First-principles data

MS1 gives NaAu3TiTe4 (P-43m) a volume of 29 Å³ per atom.

r2SCAN+D3(BJ)-ATM predicts that La2Ti2O7 (C2/m) (remark: doubtful) has a hole mass (harmonic mean over directions) of 1.591 m_e.

MACE-MPA-0 (machine-learned potential) predicts that BaRh2GeAs (I4mm) has a lowest optical phonon at the zone centre (negative if imaginary) of 66.46 cm⁻¹.

MACE-MPA-0 (machine-learned potential) gives ZrRuAl (Cmcm) a lowest optical phonon at the zone centre (negative if imaginary) of 105.0 cm⁻¹.